First-principles data

* substrate-free HfO2 film 5 cation layers thick, cut parallel to the (111) plane of the cubic Fm-3m crystal, at +1.5% biaxial strain, bare, held to its symmetry: one-shot HSE06 on r²SCAN+rVV10 orbitals and geometries (remark: not checked against measurements; keeps its phase only while its symmetry is held) specific surface energy (mean of both faces, relative to the equally strained crystal) 1.12 J/m^2, energy with respect to strain-free monoclinic bulk (P21/c) 570.3 meV per cation
* unsupported 8-cation-layer (110) slab cleaved from ferroelectric o-Hf0.5Zr0.5O2 (Pca21), polar c axis, layer-by-layer Hf/Zr ordering, 1 adsorbed H2O per face per 37 Å² surface unit cell: r²SCAN+rVV10 (remark: this method missed its lab check) specific surface energy (mean of both faces, relative to the crystal and free H2O at 0 K) 0.98 J/m^2, E_ads per H2O on the clean slab (negative if exothermic) -2.250 eV
* unsupported 8-cation-layer (001) slab cleaved from ferroelectric o-ZrO2 (Pca21), c-axis polarization, 1×2 surface periodicity, positive face gaining and negative face losing 1 O²⁻ per 53 Å²: LDA on r²SCAN+rVV10 geometries (remark: not checked against measurements) specific surface energy (mean of both faces) 2.05 J/m^2, E − E(bulk monoclinic P21/c) 467.1 meV per cation, energy of the parent bulk crystal relative to the bulk monoclinic (P21/c) phase 40.1 meV per cation, vacuum level on the side the polarization points toward minus that on the opposite side -0.17 eV
* substrate-free film of 6 cation layers cut parallel to (0001) from a wurtzite-type ZnO crystal (P63mc), cell: 2×2, cell area: 36 Å², adsorbates per cell: 2 × (F⁻ on positive face + H⁺ on negative face): PBEsol on r²SCAN+rVV10 geometries (remark: not checked against measurements) specific surface energy (mean of both faces, relative to the crystal and free HF at 0 K) 0.33 J/m^2, energy relative to bulk wurtzite (P63mc) and isolated HF at 0 K 61.1 meV per cation